DFT results

compound, space group, system, theory, cell volume per atom [Å^3/atom]
RhCo2CuAl2, "P-4m2, #115", -, DFT (PBEsol), 14.9
NbW3S4Se4, "Pm, #6", uniaxial [010] strain of -0.75%, PBE+D3(BJ), 18.8